Cs2NaInCl6 (Fm-3m) by LDA (remark: doubtful: it includes the strain energy of another functional's geometry) -> ΔH_f -1.85 eV/atom
InGaAl₂P₄ (P4̄2m) by PBEsol -> ΔH_f -0.43 eV/atom
Na3TaO4 (C2/m) by r2SCAN -> ΔH_f -2.44 eV/atom
Mg₂Pd (I4/mmm) by optB86b-vdW -> ΔH_f -0.51 eV/atom
NiAu₂Zn (I4̄m2) by HSE06 -> ΔH_f -0.10 eV/atom
NiAg₃ (Pm3̄m) by LDA -> ΔH_f 0.18 eV/atom
HfAg₂In (P2/m) by HSE06 -> ΔH_f -0.01 eV/atom
K₃Cu₃P₂ (R3̄m) by r2SCAN+D4 -> ΔH_f -0.37 eV/atom
CaO (Cmcm) by PBEsol -> ΔH_f -2.96 eV/atom [experimental value: CaO (lime, Fm-3m): formation enthalpy -635.09 kJ/mol, or -3.2911 eV/atom (298 K, calorimetry)]
Ta₂NbMoC₃ (R3m) by HSE06 -> ΔH_f -0.49 eV/atom
BaScIn₂ (P4/mmm) by PBEsol -> ΔH_f -0.45 eV/atom
Mg₂InHf₃Ir₆ (Immm) by LDA (remark: doubtful: it includes the strain energy of another functional's geometry) -> ΔH_f -0.78 eV/atom
Pb₅CdSe₃Te₃ (P3m1) by WC (remark: doubtful: it includes the strain energy of another functional's geometry) -> ΔH_f -0.43 eV/atom
In₂Ga₂P₃As (Cmm2) by r2SCAN+rVV10 -> ΔH_f -0.39 eV/atom
TlAlMo2O8 (P-3m1) by vdW-DF2 -> ΔH_f -2.50 eV/atom
K2YBiSe2S2 (P2/m) by PET-OMat-S (machine-learned potential) -> ΔH_f -1.32 eV/atom